At the HSE06 on r2SCAN geometries level, an O atom (bonded to 3 In and 1 Zn; 2.94 Å from the defect) at an O vacancy holding two H (charge +2; as one H on metal and a hydroxyl; the missing O was bonded to 2 In and 2 Zn; nearest metals Zn at 1.9 Å, In at 2.0 Å, In at 2.3 Å, Zn at 3.0 Å and Zn at 3.5 Å) in non-crystalline In-Zn oxide of metal composition In:Zn = 1:2 (remark: such values missed their lab check; a learned potential made the glass) shows an oxygen-17 quadrupolar coupling C_Q of 2.29 MHz. At the CCSD(T)//ωB97X-D3(BJ) level, the electron-induced heterolytic cleavage CHFI2 → CHFI⁺ + I⁻ in the gas phase (remark: not checked against measurements) shows a thermochemical threshold at 0 K of 7.18 eV. According to PW6B95-D3(BJ)//ωB97X-D3(BJ), the gas-phase adduct of TiCl4 with N2H4 preceding protonolysis to Ti(NH2NH)Cl3 and HCl (total electron spin 0) (remark: not checked against measurements) has a H(298 K) − ΣH(free reactants, 298 K) of -76.5 kJ mol⁻¹. At the r2SCAN on r2SCAN+rVV10 geometries level, a surface Ru atom (bonded to 9 Ru, and to O of the adsorbate; level with the adsorbate-free surface's top heavy atom; one of 3 alike) beside intact adsorbed O2 on pristine ruthenium (0001) substrate (adsorption density 0.99 nm⁻²) (remark: at best metastable, as a reacted form is lower) shows a ground-state Bader charge of Ru of 0.17 e, a Bader charge of Ru with the core hole (hole charge included) of -0.12 e and a spread of initial-state Ru 3d5/2 binding-energy shifts over like sites (maximum minus minimum) of 0.09 eV.